DFT results

substrate-free ultrathin HfO$_2$ film (polar orthorhombic Pmn21 parent phase, (011) orientation, 5 cation layers), indices based on a 3.4 × 5.1 × 3.8 Å unit cell, +1.5% in-plane biaxial strain, no adsorbates by r2SCAN+rVV10 (remark: not checked against measurements) -> mean bond length in cation plane 1 from the P+ surface 2.124 Å, mean bond length in cation plane 2 from the P+ surface 2.129 Å, mean bond length in cation plane 3 from the P+ surface 2.131 Å, mean bond length in cation plane 4 from the P+ surface 2.129 Å, mean bond length in cation plane 5 from the P+ surface 2.124 Å
Pca2_1 Hf$_{0.5}$Zr$_{0.5}$O$_2$ (101) slab in vacuum (6 cation layers), spontaneous polarization along c, Hf/Zr/Hf/Zr plane sequence, 3 H$_2$O/37 Å² adsorbed on each face, 1 H⁺/37 Å² shifted from the + face to the − face by r2SCAN+rVV10 (remark: not checked against measurements) -> mean bond length in cation plane 1 from the P+ surface 2.100 Å, mean bond length in cation plane 2 from the P+ surface 2.162 Å, mean bond length in cation plane 3 from the P+ surface 2.138 Å, mean bond length in cation plane 4 from the P+ surface 2.139 Å, mean bond length in cation plane 5 from the P+ surface 2.144 Å, mean bond length in cation plane 6 from the P+ surface 2.141 Å
free-standing (100) slab of nonpolar orthorhombic (Pbcn) ZrO$_2$ with 8 cation layers, Miller indices referred to a 5.0 × 5.6 × 5.2 Å cell, clean surface by r2SCAN+rVV10 (remark: not checked against measurements; the Pbcn crystal isn't quite a minimum; it may have no barrier to the lower form; only metastable) -> mean bond length in cation plane 1 from each surface, averaged over both sides 2.070 Å, mean bond length in cation plane 2 from each surface, averaged over both sides 2.158 Å, mean bond length in cation plane 3 from each surface, averaged over both sides 2.122 Å, mean bond length in cation plane 4 from each surface, averaged over both sides 2.124 Å